Ga1 O5 Sb1 Sr1 in C2/c was studied in HSE, where its calculated band gap equals 4.13 eV. Cu1 Lu1 Te2 in P3m1 was studied in r2SCANh, where its calculated band gap equals 1.41 eV.